Computed values

Compound; Symmetry; Functional; Result
Co2NiGa; Cmcm; r²SCAN; "Co 3d PDOS at EF (states/eV/Co atom) 0.76; Ni 3d PDOS at EF (states/eV/Ni atom) 0.41; Ga 4s PDOS at EF (states/eV/Ga atom) 0.057; Ga 4p PDOS at EF (states/eV/Ga atom) 0.16"
Sc8MgHf2; C2/m; r²SCAN; "Sc 3d PDOS at EF (states/eV/Sc atom) 1.00; Hf 5d PDOS at EF (states/eV/Hf atom) 0.73"
K3SrAc2O6; C2/m; r²SCAN; "Sr 4d PDOS at EF (states/eV/Sr atom) 0.063; Ac 6d PDOS at EF (states/eV/Ac atom) 0.056; Ac 5f PDOS at EF (states/eV/Ac atom) 0.096; O 2p PDOS at EF (states/eV/O atom) 0.78"
PrZnGa; P63/mmc; r²SCAN; "Pr 5d PDOS at EF (states/eV/Pr atom) 0.80; Zn 3d PDOS at EF (states/eV/Zn atom) 0.013; Ga 4s PDOS at EF (states/eV/Ga atom) 0.004; Ga 4p PDOS at EF (states/eV/Ga atom) 0.25"
Y2MgAl2; Cmmm; r²SCAN; "Y 4d PDOS at EF (states/eV/Y atom) 1.21; Al 3p PDOS at EF (states/eV/Al atom) 0.32"
LaGaAl2; Cmcm; r²SCAN; "La 5d PDOS at EF (states/eV/La atom) 0.44; La 4f PDOS at EF (states/eV/La atom) 0.065; Ga 4s PDOS at EF (states/eV/Ga atom) 0.018; Ga 4p PDOS at EF (states/eV/Ga atom) 0.16; Al 3p PDOS at EF (states/eV/Al atom) 0.22"
Pt4Cu5Ag; Pmmm; r²SCAN; "Pt 5d PDOS at EF (states/eV/Pt atom) 0.64; Cu 3d PDOS at EF (states/eV/Cu atom) 0.27; Ag 4d PDOS at EF (states/eV/Ag atom) 0.044"
HfNbSn; I4/mmm; r²SCAN; "Hf 5d PDOS at EF (states/eV/Hf atom) 0.53; Nb 4d PDOS at EF (states/eV/Nb atom) 0.55; Sn 5s PDOS at EF (states/eV/Sn atom) 0.004; Sn 5p PDOS at EF (states/eV/Sn atom) 0.11"
Mg3ZrCd4; P4/mmm; r²SCAN; "Zr 4d PDOS at EF (states/eV/Zr atom) 1.12; Cd 4d PDOS at EF (states/eV/Cd atom) 0.009"
Sn4SiAs6; Cc; r2SCAN+rVV10; "Sn 5s PDOS at EF (states/eV/Sn atom) 0.032; Sn 5p PDOS at EF (states/eV/Sn atom) 0.045; Si 3p PDOS at EF (states/eV/Si atom) 0.005; As 4s PDOS at EF (states/eV/As atom) 0.009; As 4p PDOS at EF (states/eV/As atom) 0.052"
LaPt3Al2; Cmcm; r²SCAN; "La 5d PDOS at EF (states/eV/La atom) 0.79; La 4f PDOS at EF (states/eV/La atom) 0.088; Pt 5d PDOS at EF (states/eV/Pt atom) 0.23; Al 3p PDOS at EF (states/eV/Al atom) 0.43"
ZrCu2Al5; I4/mmm; r²SCAN; "Zr 4d PDOS at EF (states/eV/Zr atom) 0.53; Cu 3d PDOS at EF (states/eV/Cu atom) 0.047; Al 3p PDOS at EF (states/eV/Al atom) 0.16"
Sr6Al7O16; I-43d; r²SCAN; "Sr 4d PDOS at EF (states/eV/Sr atom) 0.099; Al 3p PDOS at EF (states/eV/Al atom) 0.027; O 2p PDOS at EF (states/eV/O atom) 0.016"
AgAuTe2; C2/m; r2SCAN+rVV10; "Ag 4d PDOS at EF (states/eV/Ag atom) 0.089; Au 5d PDOS at EF (states/eV/Au atom) 0.18; Te 5s PDOS at EF (states/eV/Te atom) 0.014; Te 5p PDOS at EF (states/eV/Te atom) 0.51"
CrFe2Zn; Cmm2; r²SCAN; "Cr 3d PDOS at EF (states/eV/Cr atom) 0.90; Fe 3d PDOS at EF (states/eV/Fe atom) 0.46; Zn 3d PDOS at EF (states/eV/Zn atom) 0.014"
Zn5Ga; P4/mmm; r²SCAN; "Zn 3d PDOS at EF (states/eV/Zn atom) 0.007; Ga 4s PDOS at EF (states/eV/Ga atom) 0.10; Ga 4p PDOS at EF (states/eV/Ga atom) 0.24"
MnICl3; P21/c; r2SCAN+U+rVV10; "Mn 3d PDOS at EF (states/eV/Mn atom) 0.27; I 5p PDOS at EF (states/eV/I atom) 0.61; Cl 3p PDOS at EF (states/eV/Cl atom) 0.16"
HfNiRuGa; F-43m; r²SCAN; "Hf 5d PDOS at EF (states/eV/Hf atom) 0.44; Ni 3d PDOS at EF (states/eV/Ni atom) 0.81; Ru 4d PDOS at EF (states/eV/Ru atom) 0.61; Ga 4s PDOS at EF (states/eV/Ga atom) 0.020; Ga 4p PDOS at EF (states/eV/Ga atom) 0.30"
Y2RhGa; P2_1/m; r²SCAN; "Y 4d PDOS at EF (states/eV/Y atom) 0.82; Rh 4d PDOS at EF (states/eV/Rh atom) 0.44; Ga 4s PDOS at EF (states/eV/Ga atom) 0.054; Ga 4p PDOS at EF (states/eV/Ga atom) 0.97"
LaYPd2; Amm2; r²SCAN; "La 5d PDOS at EF (states/eV/La atom) 0.77; La 4f PDOS at EF (states/eV/La atom) 0.085; Y 4d PDOS at EF (states/eV/Y atom) 0.81; Pd 4d PDOS at EF (states/eV/Pd atom) 0.092"
MgRuPtGa; Pmmm; r²SCAN; "Ru 4d PDOS at EF (states/eV/Ru atom) 0.74; Pt 5d PDOS at EF (states/eV/Pt atom) 0.12; Ga 4s PDOS at EF (states/eV/Ga atom) 0.018; Ga 4p PDOS at EF (states/eV/Ga atom) 0.14"
Sc3Ru2PdIn3; P-62m; r²SCAN; "Sc 3d PDOS at EF (states/eV/Sc atom) 0.86; Ru 4d PDOS at EF (states/eV/Ru atom) 0.88; Pd 4d PDOS at EF (states/eV/Pd atom) 0.19; In 5s PDOS at EF (states/eV/In atom) 0.044; In 5p PDOS at EF (states/eV/In atom) 0.71"
La4Pt2In; Pbam; r²SCAN; "La 5d PDOS at EF (states/eV/La atom) 0.74; La 4f PDOS at EF (states/eV/La atom) 0.080; Pt 5d PDOS at EF (states/eV/Pt atom) 0.14; In 5s PDOS at EF (states/eV/In atom) 0.035; In 5p PDOS at EF (states/eV/In atom) 0.40"
La2Pd6Sn; P-3m1; r²SCAN; "La 5d PDOS at EF (states/eV/La atom) 0.64; La 4f PDOS at EF (states/eV/La atom) 0.092; Pd 4d PDOS at EF (states/eV/Pd atom) 0.37; Sn 5s PDOS at EF (states/eV/Sn atom) 0.041; Sn 5p PDOS at EF (states/eV/Sn atom) 1.37"
NbSe3; P2_1/m; r2SCAN+rVV10; "Nb 4d PDOS at EF (states/eV/Nb atom) 0.57; Se 4p PDOS at EF (states/eV/Se atom) 0.18"
Ta3V; Cmcm; r²SCAN; "Ta 5d PDOS at EF (states/eV/Ta atom) 0.84; V 3d PDOS at EF (states/eV/V atom) 0.91"
Mn2Ru; Cmcm; r²SCAN; "Mn 3d PDOS at EF (states/eV/Mn atom) 0.22; Ru 4d PDOS at EF (states/eV/Ru atom) 0.42"
Zr2Cu; I4/mcm; r²SCAN; "Zr 4d PDOS at EF (states/eV/Zr atom) 1.48; Cu 3d PDOS at EF (states/eV/Cu atom) 0.15"
Sc4C2SbTe; P-6m2; r²SCAN; "Sc 3d PDOS at EF (states/eV/Sc atom) 0.43; C 2p PDOS at EF (states/eV/C atom) 0.021; Sb 5s PDOS at EF (states/eV/Sb atom) 0.009; Sb 5p PDOS at EF (states/eV/Sb atom) 0.26; Te 5s PDOS at EF (states/eV/Te atom) 0.002; Te 5p PDOS at EF (states/eV/Te atom) 0.26"
Sc4PSe3; Cmmm; r²SCAN; "Sc 3d PDOS at EF (states/eV/Sc atom) 0.84; P 3p PDOS at EF (states/eV/P atom) 0.038; Se 4p PDOS at EF (states/eV/Se atom) 0.060"
Ta4AuC2P; P-6m2; r²SCAN; "Ta 5d PDOS at EF (states/eV/Ta atom) 0.52; Au 5d PDOS at EF (states/eV/Au atom) 0.17; C 2p PDOS at EF (states/eV/C atom) 0.093; P 3p PDOS at EF (states/eV/P atom) 0.12"
ZrAs; Fm-3m; r²SCAN; "Zr 4d PDOS at EF (states/eV/Zr atom) 0.84; As 4s PDOS at EF (states/eV/As atom) 0.009; As 4p PDOS at EF (states/eV/As atom) 0.11"